formula  space group  case  theory  result
MnAl₂  C2/c  (130) facet  r²SCAN  E_surf 1.57 J/m^2
Ta₃W  P4/mmm  -  r²SCAN  E_f -0.06 eV atom⁻¹
BaMnO₂  Pna2₁  -  r²SCAN  E_f -2.34 eV atom⁻¹
V₂CuSn  P4mm  -  r²SCAN  net magnetic moment μ 0.00 μ_B/atom
AlGe₃N₅  P6₃/mmc  -  r²SCAN  E_f -0.29 eV atom⁻¹
CaLa₂MoO₆  P2₁/c  -  r²SCAN  volume 14.0 Å3/atom
Fe₆CoPt₂  I4/mmm  (103) facet  r²SCAN  work function φ 4.16 eV
Li₃CaAgSeI₄  P3m1  -  r²SCAN  E_f -1.32 eV atom⁻¹
CsAuSn₂  Fd-3m  -  r²SCAN  net magnetic moment μ 0.00 μ_B/atom
SrCu₃SbO₅  C2/m  -  r²SCAN  net magnetic moment μ 0.00 μ_B/atom
LiNi₂Fe₃O₄(BO₃)₂  Pbam  -  r2SCAN+U  net magnetic moment μ 0.00 μ_B/atom
Cr₂Co₄P₃  Pnma  -  r²SCAN  site magnetic moment (max.) 2.73 μB; min(E_non-FM) − E_FM -30 meV per magnetic atom
NiAlSb  F-43m  -  r²SCAN  bulk elastic modulus 114 GPa
ZrNbMn₃Ga  P-3m1  -  r²SCAN  net magnetic moment μ 0.00 μ_B/atom
Y₂Ir₃In  R-3m  -  r²SCAN  volume 19.1 Å3/atom
CaSmAlTiO₆  Pc  -  B3LYP  E_f -3.52 eV atom⁻¹